Computed values

formula	space group	case	method	remark	result
antipolar orthorhombic (Pbca) Hf0.5Zr0.5O2 with Tb on 12.5% of the cation sites and compensating vacancies on 3.12% of the O sites	-	stress-free, one quasi-random Hf14Zr14Tb4O62 cell	r2SCAN+rVV10	-	cell volume per cation 34.22 Å^3
zinc blende ZnSe	-	Fe-for-Zn substitution, total spin moment of 5 μB in the +1 charge state and 4 μB in the 0 charge state	r²SCAN	such barriers missed their lab check, and real ones can be far lower	classical electron-capture energy barrier from the crossing of the configuration-coordinate curves, initial charge +1 1.66 eV; electron capture barrier from Marcus theory (initial charge state +1) 1.93 eV; classical barrier to hole trapping by the defect in charge state 0, from configuration-coordinate curves 0.08 eV; activation barrier for capture of a hole at charge 0, Marcus model 0.06 eV
substrate-free ZrO$_2$ film with a thickness of 8 cation layers, cut parallel to the (011) plane of the polar Pca21 crystal	-	polarization along c, HCl adsorbed on both sides, 3 per side per 38 Å² surface cell	r2SCAN+rVV10	not checked against measurements; the bare film is only metastable; it may have no barrier to the lower form; sensitive to the arrangement of H; only metastable	change in ionization potential relative to the bare film (from the bulk VBM, averaged over both surfaces) 2.10 eV
bixbyite In$_2$O$_3$	Ia$\bar{3}$, cubic	O–W complex (O$_{\mathrm{i}}$–W$_{\mathrm{In}}$), charge state +1, C1 symmetry	r²SCAN	-	O–W bond length at the defect 1.827 angstrom; total spin moment m$_{spin}$ 0 μ_B
rutile TiO2	P42/mnm	Al on Ti's site next to F on O's site, charge -1, spin 1/2, about C1 symmetry, nucleus: Ti with 6 O at 1.98 to 2.04 Å, with the most spin	HSE06	-	net spin within the atom's Voronoi cell 0.733 electrons; s contribution to the site's PAW-sphere spin magnetisation 0.007 electrons; net p-electron spin within the atom's projector augmented-wave sphere 0.006 electrons; d-projected spin magnetization within the atom's PAW sphere 0.712 electrons
a-Ta$_2$O$_5$ (4.7 OH/nm²)	-	Ta atom (in C12H29N3Ta; bonded to 3 N, and to 2 O of the surface) of the adsorbed product of the step O-H* + Ta(NtBu)(NEt2)3 → O-Ta(NtBu)(NEt2)2* + HNEt2, areal coverage of 0.79 per square nanometer	r2SCAN ΔSCF on r2SCAN+rVV10 geometries	its lab check passed, but had no case like this; one small patch, and a learned potential made the glass; the surface is metastable, as it has a lower form; its calibration, in a metal, may not carry over; the product may have lower forms; less sure for a transition metal in a compound	Ta 4f7/2 core-level binding energy (CLBE, from the surface's pre-adsorption vacuum level, aligned to one measured peak) 28.35 eV
Fe	Im$\bar{3}$m, cubic	cleavage through a sheet of interstitial H in the (110) plane, 1 H per 4 primitive in-plane unit cells (planar density 4.55 × 10¹⁴ cm⁻²), electrically neutral cell, fracture plane between layers initially 1.97 Å apart	r2SCAN on rescaled PBEsol geometries	not checked against measurements	ideal work of separation to form two relaxed surfaces 4.47 J m⁻²
zincite (ZnO)	-	vacancy–Si complex (V$_{\mathrm{Zn}}$–Si$_{\mathrm{Zn}}$), charge 0, C1 symmetry, local vibrational mode: the 3rd highest of 5 found about its light atoms	PBEsol at r2SCAN's lattice	its lab check passed, but had no case like this; further local modes may be missing	harmonic vibrational frequency 779 cm^-1
the reactant complex of the gas-phase ligand exchange InHF2 + AlH3 → InH2F + AlH2F	-	singlet	ωB97X-D3(BJ)	-	r_Al–F (bond formed during the reaction) 4.06 angstrom; Mayer bond order for the aluminum–fluorine bond established in the course of the reaction 0.00
1st TS of Ti-O scission in TiO$_2$ wet etching (etchant H$_3$PO$_4$, water solvent, cluster model Ti(OH)$_3$-OTi(OH)$_3$)	-	2 further explicit waters, etchant at 1 mol/L, a path on which the metal first binds the new group; at this point: Ti-O forms	B3LYP-D4/C-PCM	-	Ti–O(leaving group) distance 1.799 angstrom; imag. freq. (abs. value) 77 cm^-1; Ti···O distance for the bond being formed 2.909 angstrom; angle between the forming bond and the leaving-group bond 78 degrees
CoSi2	Fm-3m	Y migration by the vacancy mechanism, on Co's site, paired with a vacancy of Co, rich limits set by the pure elements or spontaneous vacancies, ignoring other compounds	optB86b-vdW on r2SCAN geometries	the same calculation in r2SCAN missed its lab check; diffusion in real samples may be far faster	diffusion activation energy at the equilibrium vacancy concentration under Co-rich conditions 3.13 eV; diffusion activation energy at the equilibrium vacancy concentration under Si-rich conditions 1.79 eV
monoclinic HfO2	P21/c	Tc on Hf's site, charge 0, spin 3/2, about C1 symmetry, nucleus: O with 1 Tc at 2.02 Å and 2 Hf at 2.10 to 2.16 Å, 2.02 Å from the atom with the most spin	HSE06	-	a$_{iso}$(¹⁷O) 0.30 MHz; A$_{dip}$(¹⁷O) (A∥ = A$_{iso}$ + 2A_dip) 2.82 MHz; ¹⁷O quadrupolar coupling constant C$_Q$ -3.87 MHz; asymmetry parameter η 0.31; net spin within the atom's Voronoi cell 0.088 electrons; net p-electron spin within the atom's projector augmented-wave sphere 0.044 electrons
Pt$_2$Si (platinum silicide)	I4/mmm, tetragonal	rearranged defect that began as C on Pt's site	r²SCAN	not checked against measurements; a host atom left its site as it relaxed	defect formation energy relative to the lowest-energy C site at the Pt-rich limit where a native defect becomes spontaneous 1.53 eV; defect formation energy relative to the lowest-energy C site at the Si-rich limit where a native defect becomes spontaneous 0.00 eV; formation energy relative to the most stable C site, at the midpoint of the chemical potential range 0.00 eV
clean bixbyite Y$_2$O$_3$(111)	-	ligand transfer O* + Hacnac → O-H* + acnac* (acnac = 4-iminopent-2-en-2-olate), which hands acnac to a top Y atom (originally bonded to 5 O), in-plane supercell area: 1.94 nm2	HSE06-D3(BJ)//r2SCAN+rVV10	not checked against measurements	pre-reaction adsorption energy, negative for a bound state -1.92 eV
non-crystalline GeSe$_2$	-	one He atom, site of lowest insertion energy in one supercell, nearest atom of the unperturbed glass 3.69 Å from its center, tightest contact He–Se 3.70 Å	r2SCAN+rVV10	not checked against measurements; a learned potential made the glass	binding energy of the dissolved species in the host (free gas as zero, negative if bound) -0.03 eV; ZPE correction to the solution energy 0.01 eV
clean rutile GeO$_2$(110) slab	-	ordered monolayer of the phosphonic acid C8H19O3P (R-PO(OH)2 → RPO3H* + H*, R = octyl, H* on a surface anion), molecules packed at 4.2 per nm², 3 to a cell	rev-vdW-DF2	this kind of calculation missed its lab check; sensitive to the slab's thickness; such changes were mostly too negative; not every molecule is bonded to the surface; a proton has passed between the heads, so the equation gives their average form	coating-induced vacuum level shift without band bending -2.41 eV